DFT results

| formula | space group | case | method | result |
|---|---|---|---|---|
| CaScPt2Al | I-4m2 | - | HSE06 | density of states within about 0.2 eV of the Fermi level 0.394 states/eV per atom |
| YNiCdSi2 (yttrium nickel cadmium silicide) | I-4m2, #119 | on the lattice of YNiZnSi2 | HSE06 | density of states within about 0.2 eV of the Fermi level 0.178 states/eV per atom |
| intermetallic MnRh2Ga | Fm-3m, #225 | +1.5% uniaxial strain along [001] | PBEsol | density of states within about 0.2 eV of the Fermi level 0.626 states/eV per atom; mean Fermi velocity 2.179 10⁵ m/s; spin polarisation near the Fermi level 86.47 %; largest spin moment on one atom 3.418 μB; energy relative to the unstrained cell 1.720 meV/atom; uniaxial stress, positive in tension 2.616 GPa |
| Al2PdPt2Zr3Mg | Amm2, #38 | - | r²SCAN | density of states within about 0.2 eV of the Fermi level 0.462 states/eV per atom |